First-principles data

| Compound | Theory | Remark | Formation energy E_f (q = 0, W-rich, μ_Nb from bcc Nb, μ_H from H₂ gas) [eV] | Formation energy E_f (q = 0, Se-rich, μ_Nb from bcc Nb, μ_H from H₂ gas) [eV] |
|---|---|---|---|---|
| H_ad–Nb_W complex, free-standing 2H-phase WSe₂ single layer | rev-vdW-DF2 | the same atoms are lower as another defect; a lower bound, as the guest's own compounds aren't counted; not checked against measurements | -0.22 | -1.70 |